DFT results

Cs3Y2PuTe6 (C2/m) | r2SCAN+rVV10 | avg. Bader vol. (Cs) 40.1 Å3 | avg. Bader vol. (Y) 16.8 Å3 | avg. Bader vol. (Pu) 23.6 Å3 | avg. Bader vol. (Te) 49.5 Å3
FeH10C8O12 (P-1) | r2SCAN+U+rVV10 | mean atoms-in-molecules (AIM) charge on Fe 1.59 e | mean atoms-in-molecules (AIM) charge on H 0.65 e | mean atoms-in-molecules (AIM) charge on C 0.88 e | mean atoms-in-molecules (AIM) charge on O -1.26 e
C₈H₆FKO₃ (P2₁/c) | HSE06 | calculated minimum direct band gap 4.62 eV | calculated band gap with SOC 4.62 eV
Sb3 Si1 Zr2 (P4̄m2) | r²SCAN | mean atoms-in-molecules (AIM) charge on Zr 1.45 e | mean atoms-in-molecules (AIM) charge on Si -0.59 e | mean atoms-in-molecules (AIM) charge on Sb -0.77 e
F6 K1 N1 (R3̄m) | r²SCAN | energy above the ground-state hull 251 meV per atom | atomisation energy per atom 2.16 eV per atom | D_calc 2.73 g cm⁻³
Tl3NdSm2S6 (C2/m) | r2SCAN+rVV10 | splitting of the top two valence bands 1.07 eV
Ir2 Ni1 Sr2 (Immm) | r²SCAN | modulus of rigidity 40.2 GPa | Young's modulus (Y) 106 GPa | negative ratio of transverse to axial strain 0.31 | D_calc 9.41 g cm⁻³ | bulk modulus B 87.8 GPa | universal anisotropy index A^U 1.0
Cu4 Mg5 Rh1 (P4/mmm) | r²SCAN | single-crystal elastic constant C11 116 GPa | single-crystal elastic constant C12 71.8 GPa | single-crystal elastic constant C13 67.9 GPa | single-crystal elastic constant C33 112 GPa | single-crystal elastic constant C44 68.1 GPa | single-crystal elastic constant C66 74.4 GPa